Computed values

Ba2CaWO6 [I4/m] / r2SCAN / electronic contribution to the dielectric constant from r2SCAN 4.18
KAg3S2 [P-3m1] / r2SCAN / electronic contribution to the dielectric constant from r2SCAN 4.36
Ti2Ru3Sb2 [R3m] / r2SCAN / electronic contribution to the dielectric constant from r2SCAN 24.53
tetragonal Pb2ThO4 [I4/mmm, #139] / r2SCAN / electronic contribution to the dielectric constant from r2SCAN 4.95
α-BaZn2P2 / r2SCAN / electronic contribution to the dielectric constant from r2SCAN 10.96
V2O5 [Cmcm] / r2SCAN / electronic contribution to the dielectric constant from r2SCAN 9.49 [experiment: V2O5 (Pmmn): electronic permittivity = 4]
monoclinic LiSbS2 [C2/m, #12] / r2SCAN / electronic contribution to the dielectric constant from r2SCAN 7.17
rhombohedral LiGeBr3 [R-3, #148] / r2SCAN / electronic contribution to the dielectric constant from r2SCAN 4.63
tetragonal Li2CuVS4 [P-42m, #111] / r2SCAN / electronic contribution to the dielectric constant from r2SCAN 4.11
ilmenite-type ZnSiO3 / r2SCAN / electronic contribution to the dielectric constant from r2SCAN 3.54
Li2ClF3 [C2/m] / r2SCAN / electronic contribution to the dielectric constant from r2SCAN 2.57
rhombohedral RbBr3 [R-3m, #166] / r2SCAN / electronic contribution to the dielectric constant from r2SCAN 3.55